Computed values

When Ca2PN3 in Cmc21, No. 36 is calculated with r²SCAN, the shear elastic modulus is 59 GPa and the Young's modulus E is 153 GPa.
We ran r²SCAN on Nb2RuB2 in P4/mnc, No. 128 and found that its shear elastic modulus is 161 GPa and its Young's modulus E is 406 GPa.
We ran r2SCAN+rVV10 on NbNiOs in Cmcm, No. 63 and found that its shear elastic modulus is 82 GPa and its Young's modulus E is 224 GPa.
When InAlBiAs in I212121 is calculated with r²SCAN, the shear elastic modulus is 27 GPa and the Young's modulus E is 68 GPa.
When In7VAs8S32 in I-4, No. 82 is calculated with r2SCAN+rVV10, the shear elastic modulus is 12 GPa and the Young's modulus E is 30 GPa.
We ran r2SCAN+rVV10 on MgSnF6 (magnesium hexafluorostannate) in R-3, No. 148 and found that its shear elastic modulus is 34 GPa and its Young's modulus E is 74 GPa.
We ran r²SCAN on ScW15Rh48 in Fmm2 and found that its shear elastic modulus is 148 GPa and its Young's modulus E is 381 GPa.
When Hg7Cd8OsTe8S8 in P1, No. 1 is calculated with r2SCAN+rVV10, the shear elastic modulus is 13 GPa and the Young's modulus E is 35 GPa.